Simulation summary

| compound | system | theory | remark | result |
|---|---|---|---|---|
| amorphous multicomponent oxide with In, Ga and Zn cations in a mole ratio of 1:1:4 | O atom (bonded to 1 Ga and 3 Zn; to 1 Ga and 2 Zn without the defect; 2.76 Å from the defect) at an O vacancy holding two H (charge +2; as one H on metal and a hydroxyl; the missing O was bonded to 2 Ga and 1 Zn; nearest metals Ga at 1.8 Å, Zn at 1.9 Å, Ga at 2.0 Å, Ga at 3.2 Å and Ga at 3.4 Å) | r2SCAN meta-GGA | such values missed their lab check; a learned potential made the glass | C_Q(¹⁷O) -3.48 MHz; electric field gradient asymmetry parameter 0.60 |
| SiO2 on Si(001) | mean line of the regular Si atoms inside the amorphous SiO2 in a stack | PBEsol ΔSCF on HSE06 geometries | one small model of the interface; includes this model's interface dipole | binding-energy separation between the Si 2p core level and the VBM of Si (calibrated with one measured line) 103.43 eV |